First-principles data

| Crystal | Symmetry | Functional | Remark | Magnetic moment [μB per atom] |
|---|---|---|---|---|
| monoclinic (SBrF2)(BF4) | #8 | r²SCAN+D4 | - | 0.00 |
| trigonal Cu2CoF9 | #164 | r²SCAN+U | - | 0.00 |
| monoclinic CsMn4AsTe3 | #12 | r²SCAN+rVV10 | - | 0.00 |
| tetragonal Ba7Rh2O11 | #139 | DFT-r2SCAN | the magnetic order is undecided | 0.00 |
| orthorhombic Rb5Ni4O9 | #44 | DFT-r2SCAN | the magnetic order is undecided | 0.28 |
| orthorhombic SrHgF4 | #26 | r²SCAN+rVV10 | - | 0.00 |
| trigonal CdIr2O6 | #162 | DFT-r2SCAN | - | 0.00 |
| rhombohedral BaThBr6 | #148 | r²SCAN+rVV10 | - | 0.00 |